1. dilute Au in Cu (350 °C, −0.9 GPa): LDA (remark: positive pressure is hydrostatic tension) ΔV_rel(solute) 6.80 Å^3, hopping attempt frequency 2.70 THz, E_a for solute diffusion 2.15 eV, log10 of the solute diffusion coefficient in cm²/s -19.66